First-principles data

At the r2SCAN level, NiAs-type MnSe shows a calculated band gap of 1.13 eV. In the lab, MnSe (NaCl type, Fm-3m) shows a band gap of 2.5 eV.